magnesium oxide MgO, complex formed by hydrogen in an interstitial position and hydrogen in an interstitial position (Hᵢ–Hᵢ), charge +1, spin 1/2, about D2h symmetry, nucleus: Mg with 6 O at 2.06 to 2.14 Å and 1 H at 2.31 Å, 2.14 Å from the atom with the most spin, mean of 4 alike
functional: DD-PBE0 on HSE06 geometries
remark: this charge is never the stable one
²⁵Mg quadrupolar coupling constant CQ: 1.64 MHz
∫(ρ↑ − ρ↓) dV over the atom's Voronoi cell: -0.002 electrons